{"compound": "silicon tetrabromide", "space_group": "No. 15", "system": "external pressure of 8 GPa", "method": "PBEsol+D3", "remark": "doubtful", "hole mass (harmonic mean over directions) [m_e]": 0.959}
{"compound": "LiHTe", "space_group": "No. 26", "method": "rev-vdW-DF2", "hole mass (harmonic mean over directions) [m_e]": 0.512}
{"compound": "C6F4I2", "space_group": "No. 14", "system": "biaxially strained by +2% in the (001) plane", "method": "r²SCAN+rVV10+SOC", "hole mass (harmonic mean over directions) [m_e]": 1.842}
{"compound": "ordered Mg0.75Cd0.25F2", "space_group": "No. 65", "method": "r2SCAN", "remark": "doubtful", "hole mass (harmonic mean over directions) [m_e]": 1.593}
{"compound": "Na4BaAs2", "space_group": "R-3m", "method": "PBEsol", "hole mass (harmonic mean over directions) [m_e]": 0.609}
{"compound": "YScGaN3", "space_group": "No. 44", "system": "external pressure of 5 GPa", "method": "PBEsol", "hole mass (harmonic mean over directions) [m_e]": 0.449}
{"compound": "Rb2MoOCl5", "space_group": "I4mm", "system": "+1% biaxial strain in the (110) plane", "method": "PBEsol", "remark": "doubtful", "hole mass (harmonic mean over directions) [m_e]": 2.143}
{"compound": "CsHBr2", "space_group": "I4/mcm", "system": "+1.5% shear strain between [110] and [001]", "method": "r2SCAN", "remark": "doubtful", "hole mass (harmonic mean over directions) [m_e]": 1.298}
{"compound": "RuAgF6", "space_group": "No. 163", "system": "external pressure of 5 GPa", "method": "PBEsol", "hole mass (harmonic mean over directions) [m_e]": 3.898, "largest spin moment on one atom [μB]": 1.595}
{"compound": "K4CdAs2", "space_group": "R-3m", "method": "r2SCAN", "remark": "doubtful", "hole mass (harmonic mean over directions) [m_e]": 2.033}
{"compound": "orthorhombic perovskite strontium stannate", "space_group": "No. 62", "system": "+1.8% [001]/[010] shear strain", "method": "r2SCAN", "hole mass (harmonic mean over directions) [m_e]": 1.866, "energy relative to the unstrained cell [meV/atom]": 1.195, "shear stress [GPa]": 1.605}
{"compound": "CsGeBiI6", "space_group": "No. 149", "method": "r2SCAN", "remark": "doubtful", "hole mass (harmonic mean over directions) [m_e]": 6.330}